Q: What does r2SCAN give for Na2CdGeS4 (space group I-4) (remark: doubtful)?
A: The hole conductivity effective mass (directional harmonic mean) is 1.357 m_e.

Q: What does HISS give for BaCoS2O8 (space group C2/m) (remark: doubtful)?
A: The hole conductivity effective mass (directional harmonic mean) is 4.213 m_e.

Task: estimate the TM result for Mg4ZnS3Se2 (space group R3m).
Answer: hole conductivity effective mass (directional harmonic mean) 0.471 m_e

Q: What does MS0 give for SrCa3Ge2O8 (space group Pm)?
A: The hole conductivity effective mass (directional harmonic mean) is 2.327 m_e.

Task: estimate the rev-vdW-DF2+U result for AlVO4 (space group P2/c) (remark: doubtful).
Answer: hole conductivity effective mass (directional harmonic mean) 1.062 m_e

Q: What does r2SCAN give for Ag3TeSe3Br (space group R3m)?
A: The hole conductivity effective mass (directional harmonic mean) is 0.837 m_e.

Q: What does SCAN+rVV10 give for Tl2MnCl5Br (space group I4mm)?
A: The hole conductivity effective mass (directional harmonic mean) is 1.350 m_e and the largest on-site spin moment is 2.948 Bohr magnetons.

Q: What does r2SCAN+rVV10 give for Cd6S3Se2Te (space group P3m1)?
A: The hole conductivity effective mass (directional harmonic mean) is 0.297 m_e.

Q: What does PBEsol give for RbKMg2Sb2 (space group P4mm) (remark: doubtful)?
A: The hole conductivity effective mass (directional harmonic mean) is 0.494 m_e.

Q: What does r2SCAN give for Hg3NI3 (space group Pm) (remark: doubtful: the gap is so narrow that the bands may be inverted)?
A: The hole conductivity effective mass (directional harmonic mean) is 0.738 m_e.

Task: estimate the r2SCAN+D3(BJ) result for CaCd3F4Cl4 (space group Pm) (remark: doubtful).
Answer: hole conductivity effective mass (directional harmonic mean) 2.150 m_e

Q: What does PBEsol give for Ca2Ge2TeSe3 (space group Pm)?
A: The hole conductivity effective mass (directional harmonic mean) is 0.500 m_e, the GH is 33.23 GPa, the Hill Young's modulus EH is 82.51 GPa, the largest normal-mode wavenumber at the simulation cell's Brillouin-zone center is 229.1 cm⁻¹, the CaGeTe2–CaGeSe2 mixing energy (R-3m endmembers as reference) is 15.44 meV per atom and the Poisson's ratio νH in the Hill approximation is 0.241.

Task: estimate the r2SCAN result for SrGaTaS5 (space group C2/c).
Answer: hole conductivity effective mass (directional harmonic mean) 0.293 m_e

Task: estimate the r2SCAN result for Al5P2Sb3 (space group I-4m2).
Answer: hole conductivity effective mass (directional harmonic mean) 0.253 m_e

Task: estimate the LDA result for MgGa2SnN4 (space group I-42m).
Answer: hole conductivity effective mass (directional harmonic mean) 0.371 m_e

Task: estimate the vdW-DF3-opt1 result for InBPSb (space group R3m).
Answer: hole conductivity effective mass (directional harmonic mean) 0.137 m_e

Task: estimate the LDA result for CaMg2Sb2 (space group C2/m).
Answer: hole conductivity effective mass (directional harmonic mean) 0.207 m_e

Q: What does rSCAN give for Ti2Pt2GeC (space group R3m)?
A: The hole conductivity effective mass (directional harmonic mean) is 0.505 m_e.

Q: What does mTASK give for Ga4AlN5 (space group I-4)?
A: The hole conductivity effective mass (directional harmonic mean) is 0.455 m_e.

Task: estimate the PBEsol result for MgZn2S2Se (space group P3m1).
Answer: hole conductivity effective mass (directional harmonic mean) 0.356 m_e, GH 25.50 GPa, Hill Young's modulus EH 67.83 GPa, second-order elastic constant C11 109.0 GPa and second-order elastic constant C12 49.02 GPa

Q: What does r2SCAN+D3(BJ) give for HfZrSnS6 (space group P312)?
A: The hole conductivity effective mass (directional harmonic mean) is 0.863 m_e.

Q: What does PBEsol give for InGaTeS5 (space group P1) (remark: doubtful: it relaxed to a cell whose proportions differ from the given one's by over 8%)?
A: The hole conductivity effective mass (directional harmonic mean) is 0.834 m_e, the GH is 9.16 GPa, the Hill Young's modulus EH is 22.91 GPa, the largest normal-mode wavenumber at the simulation cell's Brillouin-zone center is 374.1 cm⁻¹, the In2TeS5–Ga2TeS5 mixing energy (P1 endmembers as reference) is 1.538 meV per atom and the Poisson's ratio νH in the Hill approximation is 0.251.

Task: estimate the r2SCAN result for AgAlSTe (space group Cc).
Answer: hole conductivity effective mass (directional harmonic mean) 0.422 m_e

Task: estimate the r2SCAN result for SrCdOTe (space group P63mc).
Answer: hole conductivity effective mass (directional harmonic mean) 0.355 m_e